Calculated properties

Within a mean-field microkinetic model on r²SCAN+rVV10//rev-vdW-DF2 (worse than guessing on published processes), Ru(hfac)2(CO)2/HCOOH thermal ALD of Ru on Ru(0001) (doses: 10 Pa for 2 s then 100 Pa for 10 s, with 5 s purges, hfac: hexafluoroacetylacetonate) (remark: this model missed its lab check; the model has no sink for the precursor's carbon, so any that stays limits growth; self-limited growth, with solid C favoured) is found to have a net Ru growth per cycle (300 °C) of 0.30 atoms/nm².